Simulation summary

Crystal  Symmetry  System  Functional  Result
HgZn4S3Se2  Imm2  -  HSE06  maximum first-shell bond length around zinc 2.457 Å
orthorhombic Ag2Zn5Al  Pbam  -  r²SCAN  maximum first-shell bond length around zinc 2.835 Å
orthorhombic ZnSnBi2  Pmmn  [001] axis strained uniaxially by -1%  r²SCAN  maximum first-shell bond length around zinc 3.437 Å; average Poisson strain 0.374 %
monoclinic Ni3AlZn2Ga  C2/m  -2.4% (010) biaxial strain  r²SCAN  maximum first-shell bond length around zinc 2.456 Å; out-of-plane strain normal to (010) 1.743 %
Cu2ZnSiS2Se2  Fmm2  -  HSE06  maximum first-shell bond length around zinc 2.463 Å
orthorhombic LaZn2  Imma  +1.5% (010) biaxial strain  PBEsol  maximum first-shell bond length around zinc 2.752 Å; out-of-plane strain normal to (010) -1.358 %
orthorhombic ordered Mg0.5Zn0.5Te  Pmn21  -  HSE06  maximum first-shell bond length around zinc 2.685 Å
Zn8AlGa  C2/m  -1.5% biaxial strain in the (001) plane  r²SCAN  maximum first-shell bond length around zinc 2.811 Å; out-of-plane strain normal to (001) 1.996 %
orthorhombic Cu4Zn3  Immm  at 5 GPa  r²SCAN  maximum first-shell bond length around zinc 2.655 Å; volumetric change -3.304 %
wurtzite-stannite CZSiS  -  -  HSE06  maximum first-shell bond length around zinc 2.383 Å
Zn4SeTe2S  Cm  +1.6% uniaxial strain along [001]  HSE06  maximum first-shell bond length around zinc 2.680 Å; average Poisson strain -0.431 %
orthorhombic Ag3Zn6Ga2BO12  I222  +1.5% (010) biaxial strain  r²SCAN  maximum first-shell bond length around zinc 2.018 Å; out-of-plane strain normal to (010) -2.602 %
C12H14N4O6Zn  P-1  at 0.5 GPa  r2SCAN+D3(BJ)  maximum first-shell bond length around zinc 2.108 Å; volumetric change -3.398 %
orthorhombic ordered Cd0.75Mg0.125Zn0.125S0.75Se0.25  Fmm2  +3.6% (010) biaxial strain  r²SCAN  maximum first-shell bond length around zinc 2.424 Å; out-of-plane strain normal to (010) -3.198 %